DFT results

C8H6CdClN3O3S in P21, no. 4 by r2SCAN and r2SCAN+rVV10 (remark: signs depend on the cell's orientation) => ions' part of the Pockels coefficient (r41) -0.50 pm/V, ions' part of the Pockels coefficient (r61) 0.59 pm/V, ions' part of the Pockels coefficient (r12) -0.41 pm/V, ions' part of the Pockels coefficient (r43) -0.14 pm/V, ions' part of the Pockels coefficient (r52) 0.25 pm/V, ions' part of the Pockels coefficient (r63) -0.01 pm/V
Zn3(BO3)(PO4) in Cm by r²SCAN (remark: signs depend on the cell's orientation) => ions' part of the Pockels coefficient (r62) 1.17 pm/V, ions' part of the Pockels coefficient (r31) -0.33 pm/V, ions' part of the Pockels coefficient (r53) -0.33 pm/V, ions' part of the Pockels coefficient (r23) -0.48 pm/V, ions' part of the Pockels coefficient (r11) 0.22 pm/V, ions' part of the Pockels coefficient (r33) -0.47 pm/V
kurgantaite SrCaB5O9Cl·H2O by r²SCAN (remark: signs depend on the cell's orientation) => ions' part of the Pockels coefficient (r42) 2.57 pm/V, ions' part of the Pockels coefficient (r12) -2.60 pm/V, ions' part of the Pockels coefficient (r62) 1.90 pm/V, ions' part of the Pockels coefficient (r51) 1.03 pm/V, ions' part of the Pockels coefficient (r32) -1.43 pm/V, ions' part of the Pockels coefficient (r13) 0.87 pm/V
Mg3BeAl8O16 in P63mc by r²SCAN (remark: signs depend on the cell's orientation) => ions' part of the Pockels coefficient (r33) -0.08 pm/V, ions' part of the Pockels coefficient (r13) 0.05 pm/V, ions' part of the Pockels coefficient (r51) 0.04 pm/V
MgIn2GeN4 in I-42m, no. 121 by r²SCAN (remark: signs depend on the cell's orientation) => ions' part of the Pockels coefficient (r63) -1.28 pm/V, ions' part of the Pockels coefficient (r41) -0.86 pm/V
Ag2SiTe3 in Cc, no. 9 by r2SCAN and r2SCAN+rVV10 (remark: signs depend on the cell's orientation) => ions' part of the Pockels coefficient (r11) -2.35 pm/V, ions' part of the Pockels coefficient (r42) -0.84 pm/V, ions' part of the Pockels coefficient (r62) 0.51 pm/V, ions' part of the Pockels coefficient (r23) 0.02 pm/V, ions' part of the Pockels coefficient (r21) 0.64 pm/V, ions' part of the Pockels coefficient (r13) -1.02 pm/V
SnV4O12 in C2, no. 5 by r²SCAN (remark: signs depend on the cell's orientation) => ions' part of the Pockels coefficient (r22) 0.95 pm/V, ions' part of the Pockels coefficient (r43) 1.82 pm/V, ions' part of the Pockels coefficient (r32) 1.17 pm/V, ions' part of the Pockels coefficient (r61) 0.69 pm/V, ions' part of the Pockels coefficient (r63) -1.08 pm/V, ions' part of the Pockels coefficient (r12) 0.09 pm/V
MgGaAlTeSe3 in P1, no. 1 by r2SCAN and r2SCAN+rVV10 (remark: signs depend on the cell's orientation) => ions' part of the Pockels coefficient (r41) 0.52 pm/V, ions' part of the Pockels coefficient (r52) 0.46 pm/V, ions' part of the Pockels coefficient (r63) -0.11 pm/V, ions' part of the Pockels coefficient (r11) 0.34 pm/V, ions' part of the Pockels coefficient (r53) 0.36 pm/V, ions' part of the Pockels coefficient (r23) 0.13 pm/V